{"formula": "beryllia", "sg": "I4/m, No. 87", "case": "under biaxial strain of +4.5% in the (001) plane", "xc": "r2SCAN", "strain normal to the (001) plane [%]": -1.927}